At the PBE+U level, Sn2NiYO7 (Cmme, No. 67) shows a magnetic moment per atom of 0.09 μB per atom.
At the DFT (PBEsol) level, SrAl2ZrO6 (P4/mmm) shows a volume of 10.0 A^3/atom.
According to HSEsol, ordered SnS0.5Se1.5 (P3m1, No. 156) has a computed direct gap Eg,dir of 1.515 eV.
At the DFT (r2SCAN) level, Li2VSe2 (Fmm2) shows a density of states within about 0.4 eV of the Fermi energy of 0.214 states/eV per atom, a spin polarization near EF of 97.61 % and a largest atomic spin magnetic moment of 2.556 Bohr magnetons.
At the DFT (PBEsol) level, a sheet of HfSnS2Se2 (+1.6% biaxial strain in its plane) shows a work function of 6.22 eV.
According to DFT (r2SCAN), Si3Ge5 (Pmm2) (+1.5% biaxial strain in the (100) plane) has a unit-cell parameter a of 3.924 Å, a length of lattice vector b of 8.010 Å, a c lattice constant of 5.650 Å, a density ρ of 4.183 g/cm³, an average nearest-neighbor distance ⟨dNN⟩ of 2.415 Å and a shortest Ge–X distance (X in the first shell) of 2.415 Å.
At the rigid-ion Morse (force field) level, ordered Ba0.5Sr0.5O (R-3m, No. 166) (R-3m order) shows a volume of 18.8 A^3/atom.
According to PET-OMAD-S (machine-learned potential), Zr2N (P42/mnm) (+2.4% uniaxial strain along [001]) has a strain-induced change in total energy of 7.542 meV/atom and a uniaxial stress (+ tensile, − compressive) of 6.163 GPa.
According to DFT (PBEsol), Sr2TiN2F2 (I4/mmm) has a volume of 14.6 A^3/atom.
At the DFT (r2SCAN) level, ordered NiGe0.5Si0.5 (Pmc21, No. 26) (-0.5% biaxial strain in the (010) plane) shows a density of states within about 0.2 eV of the Fermi energy of 0.260 states/eV per atom.
At the DFT (PBE) level, Fe3Co (Cmmm) shows a volume of 11.5 A^3/atom.
According to DFT (PBE), PbEuTe2 (R-3m, No. 166) (-0.8% uniaxial strain along [0001]) has a largest atomic spin magnetic moment of 6.637 Bohr magnetons, a strain-induced change in total energy of 0.316 meV/atom and a uniaxial stress (+ tensile, − compressive) of -0.297 GPa.
At the DFT (PBEsol) level, AlPbAsSe (P4/mmm, No. 123) (on the lattice of SnAlAsSe) shows a density of states within about 0.2 eV of the Fermi energy of 0.221 states/eV per atom and a ⟨vF⟩ of 10.09 10⁵ m/s.
At the DFT (PBE) level, a sheet of VCrCl6 (-0.5% uniaxial strain in its plane, at right angles to a shortest lattice vector) shows an electron affinity of 5.89 eV.
At the SevenNet-0 (machine-learned potential) level, Ba2TaSnO6 (P4/mmm) shows a formation enthalpy of -2.59 eV/atom.
At the PET-OMat-S (machine-learned potential) level, PbSiGe2 (R3m, No. 160) shows a second-order elastic constant C44 of 23.18 GPa.